Computed values

Compound, System, Theory, Remark, Result
gas-phase abstraction Pt(acac)2 + OH → Pt(CH3C(O)CHC(CH2)O)(acac) + H2O, acac: acetylacetonate, r2SCAN-D4//ωB97X-D3(BJ), the same calculation in ωB97M-V missed its lab check on activation energies, enthalpy barrier at 298 K with respect to the free reactants on the doublet potential energy surface -33.7 kJ/mol
gas-phase reaction BH2(iPr) → BH3 + propene, -, ωB97M-V//PBE0-D3(BJ), this method missed its lab check; the saddle lies below the separated products, "ΔH^‡(298 K), single step 74.8 kJ/mol; single-step barrier height in Gibbs free energy at 298 K and 1 bar 76 kJ/mol; single-step barrier height in Gibbs free energy at 500 K and 1 bar 78 kJ/mol; single-step barrier height in Gibbs free energy at 700 K and 1 bar 80 kJ/mol"
the gas-phase protolysis SiH2Cl2 + HCOOH → SiH2ClOCHO + HCl, -, PW6B95-D3(BJ)//ωB97X-D3(BJ), the same calculation in ωB97M-V missed its lab check on activation energies, "ΔH‡ (298 K, singlet path, vs. separated reactants) 60.5 kJ/mol"
gas-phase reaction Co(acac)2 → Co(acac)(CH3) + CH3C(O)CHCO, acac: acetylacetonate, r2SCAN-D4//PBE0-D3(BJ), "the same calculation in ωB97M-V missed its lab check on main-group barriers; the saddle lies below the separated products; a bond opens before this saddle, over an unknown barrier", ΔH‡_298 (single step) 226.7 kJ/mol
the gas-phase reaction Si(CH3)3(N(CH3)2) + Si(NH2)(OSiH3)3 → Si(CH3)3(NHSi(OSiH3)3) + HN(CH3)2, second reactant: a molecular model of an amino group on oxide; surface modeled: silicon oxynitride, ωB97M-V//ωB97X-D3(BJ), not checked against measurements, "ΔH‡ (298 K, singlet path, vs. separated reactants) 97.1 kJ/mol"
gas-phase reaction Si(NMe2)4 → SiH(NMe2)3 + MeN=CH2, -, CCSD(T)//PBE0-D3(BJ), not checked against measurements, "ΔH^‡(298 K), single step 334.8 kJ/mol"
reaction of WF6 with HCl to form WClF5 and HF in the gas phase, -, PW6B95-D3(BJ)//ωB97X-D3(BJ), "the same calculation in ωB97M-V missed its lab check on activation energies; part of the path wasn't followed, so the barrier may be higher", "ΔH‡ (298 K, singlet path, vs. separated reactants) 102.2 kJ/mol"
the gas-phase protolysis RuCp2 + HCl → RuCpCl + CpH, -, r2SCAN-D4//ωB97X-D3(BJ), the same calculation in ωB97M-V missed its lab check on activation energies; the saddle lies below the separated products, "ΔH‡ (298 K, singlet path, vs. separated reactants) 128.7 kJ/mol"
the gas-phase reaction Al(N(CH3)2)2(dmap) → AlH(N(CH3)2)(dmap) + CH3NCH2, dmap: 1-dimethylamino-2-propoxide, RPBE//PBE0-D3(BJ), the same calculation in ωB97M-V missed its lab check on main-group barriers, ΔH‡_298 (single step) 191.2 kJ/mol
gas-phase protolysis Pt(MeCp)(CH3)3 + H2O2 → Pt(MeCp)(CH3)2(OOH) + CH4, -, ωB97M-V//ωB97X-D3(BJ), this method missed its lab check on activation energies, "ΔH‡ (298 K, singlet path, vs. separated reactants) 163.6 kJ/mol"
gas-phase reaction Ti(NEt2)4 + H2O → Ti(NEt2)3(OH) + HNEt2, -, ωB97M(2)//PBE0-D3(BJ), not checked against measurements; the barrier from the reactants' complex may be much higher, one-step barrier height in enthalpy at 298 K with respect to the free reactants -1.1 kJ/mol
the gas-phase abstraction Al(CH3CH(CH3)O)(CH3)2 + CH3 → Al(CH3CH(CH3)O)(CH2)(CH3) + CH4, -, ωB97M-V//ωB97X-D3(BJ), this method missed its lab check on activation energies, enthalpy barrier at 298 K with respect to the free reactants on the doublet potential energy surface 47.3 kJ/mol